Computed values

As₂O₆Ra (P3̄1m, #162), +2.4% strain applied along the [11̄00] axis by r²SCAN -> calculated band-gap energy 3.8 eV